DFT results

According to HSEsol, orthorhombic H1 S1 Sc1 Se1 [Cmc2₁, no. 36] (+3% biaxial strain in the (010) plane, other dimensions held) has a calculated bandgap energy of 2.09 eV.
According to rVV10, cubic intermetallic TiFe₄Ir [F4̄3m, no. 216] (-2.4% uniaxial strain along [001]) has an average volume per atom of 12.5 A^3/atom.
At the DFT (PBEsol) level, tetragonal V₂CoNiSi₂ (vanadium cobalt nickel silicide) [P4̄m2, no. 115] (+1% biaxial strain in the (001) plane) shows an average volume per atom of 13.3 A^3/atom.
At the DFT-LDA level, cubic Lu₃InC (lutetium indium carbide) [Pm3̄m, no. 221] shows a calculated bandgap energy of 0.00 eV.
At the GFN1-xTB (tight binding) level, monoclinic C1 Ge3 Si2 [Cm, no. 8] (at 12 GPa) shows a mean density of states in a window of roughly ±0.2 eV centred on EF of 0.055 states/eV per atom.
At the LAK level, monoclinic BaPbTiSe₄ (barium lead titanium selenide) [P2₁/m, no. 11] (remark: doubtful: it includes the strain energy of another functional's geometry) shows a formation energy from the elements of -1.38 eV/atom.
At the MS2 level, cubic As1 Au3 Se4 [P4̄3m, no. 215] shows a calculated bandgap energy of 0.00 eV.
According to HSE06 hybrid DFT, GaAl5N5Sb [P3m1] (remark: doubtful: it includes the strain energy of another functional's geometry) has a formation energy from the elements of -1.17 eV/atom.
According to DFT-LDA, K3TaSeTe3 [R3m] (remark: doubtful: it includes the strain energy of another functional's geometry) has a formation energy from the elements of -0.81 eV/atom.
At the PET-MAD-S 1.6 (machine-learned potential) level, AgCuBi [I4/mmm] shows a C44 of 14.93 GPa, a Poisson's ratio (Voigt–Reuss–Hill average) of 0.384, a polycrystalline P-wave velocity of 3.056 km s⁻¹, a polycrystalline shear wave velocity of 1.326 km s⁻¹ and a Debye characteristic temperature from elastic data of 163.9 K.
At the TASK level, trigonal Ga3 S1 Se2 [P3m1, no. 156] (+0.75% biaxial strain in the (0001) plane) (remark: doubtful: the cell may not be fully relaxed) shows a directionally averaged hole effective mass (harmonic mean) of 0.499 m_0.
At the MACE-MPA-0 (machine-learned potential) level, tetragonal SrMn₃O₄ (strontium manganese oxide) [P4/mmm, no. 123] shows a lowest q = 0 optical phonon frequency ν_opt (minus sign if imaginary) of -52.95 cm-1.
According to DFT (PBEsol), monoclinic Ca₂ScFe₃O₈ (calcium scandium iron oxide) [Cm, no. 8] (remark: doubtful) has a formation energy from the elements of -2.18 eV/atom.
At the r²SCAN+rVV10 level, monoclinic MgCd₂Cl₆ (magnesium cadmium chloride) [C2/m, no. 12] shows an electron effective mass of 0.42 m_0.
According to MS2, BeAg2SnS4 [I-42m] (remark: doubtful: it includes the strain energy of another functional's geometry) has a formation energy from the elements of -0.42 eV/atom.
At the DFT-LDA level, GeS [Fm-3m] (on the lattice of GeSe) shows a calculated bandgap energy of 0.00 eV. In the lab, unstrained GeS (Pnma) shows a band gap of 1.6 eV.
According to PET-OMat-S (machine-learned potential), orthorhombic Hf₃Ru₄Ge₄ (hafnium ruthenium germanide) [Immm, no. 71] has an average volume per atom of 16.6 A^3/atom.
According to r²SCAN+rVV10, orthorhombic CoPdZrSi₂ (cobalt palladium zirconium silicide) [F222, no. 22] has a mean density of states in a window of roughly ±0.4 eV centred on EF of 0.582 states/eV per atom.
At the CHGNet 0.3.0 (machine-learned potential) level, Hf6Co4Cu5Au [Amm2] (-1.6% uniaxial strain along [001]) shows a total energy per atom referenced to zero strain of 0.831 meV per atom and a uniaxial stress (tension positive) of -1.004 GPa.
At the r2SCAN meta-GGA level, monoclinic BaSnAs (barium tin arsenide) [P2₁/m, no. 11] shows an average volume per atom of 32.8 A^3/atom.
According to r²SCAN+rVV10, Ba2UZnO6 [Fm-3m] (+3% biaxial strain in the (001) plane) has a total energy per atom referenced to zero strain of 12.56 meV per atom and a mean biaxial stress (tension positive) of 4.282 GPa.
At the HSE06 hybrid DFT level, tetragonal intermetallic MnCdAl₂ [I4/mmm, no. 139] (remark: not the ground state; doubtful) shows an average volume per atom of 18.0 A^3/atom.
According to r2SCAN meta-GGA, CuNiO2 [R-3m] (on the lattice of CuFeO2) (remark: doubtful: a control may not isolate what it is meant to, or may not be quite as described) has a mean density of states in a window of roughly ±0.2 eV centred on EF of 0.446 states/eV per atom, a ⟨vF⟩ of 2.585 10⁵ m/s, a DOS spin polarization near EF of 100 % and a largest atomic spin magnetic moment of 1.060 μ_B.
According to DFT (PBEsol), hexagonal NaBeAs (sodium beryllium arsenide) [P6₃/mmc, no. 194] has a static k value of 12.3.
According to DFT (PBEsol), CrAu5 [C2/m] (-2% uniaxial strain along [001]) has a lattice parameter a of 4.985 Å, a lattice parameter b of 8.610 Å, a lattice parameter c of 4.863 Å, a theoretical density of 17.39 g/cm3, an avg. NN distance rNN of 2.814 Å and a smallest first-neighbour distance of gold of 2.796 Å.
According to r²SCAN+rVV10, CH8N4O4Te [P-1] (-2% biaxial strain in the (100) plane) has an average volume per atom of 9.0 A^3/atom.
At the r²SCAN+D3(BJ) level, SrSc2O4 [C2/m] shows a mean bond length between the Sc site and its 4 nearest neighbours of 2.083 Å.
At the PBEsol+SOC level, Mg2Sc2Co [I4/mmm] (at 4 GPa) (remark: doubtful: the k-mesh, or the interpolation on it, may be too coarse) shows a total magnetic moment per atom of 0.11 μB per atom.
According to PET-OMat-S (machine-learned potential), MnAuNiAl [Pmmm] (remark: not the ground state) has a formation energy from the elements of -0.28 eV/atom.
According to DFT (PBEsol), TiAlV2Pd12 [I4/mmm] has a theoretical density of 10.61 g/cm3, an avg. NN distance rNN of 2.673 Å, a lattice parameter a of 5.432 Å, a lattice parameter c of 15.42 Å and a mean bond length between the Al site and its 12 nearest neighbours of 2.733 Å.
At the TPSS level, Nb4ZnAlC2 [P-6m2] shows a mean density of states in a window of roughly ±0.2 eV centred on EF of 0.467 states/eV per atom.
At the r2SCAN meta-GGA level, Rb2Na2Au2SbP [Pm] shows a formation energy from the elements of -0.55 eV/atom.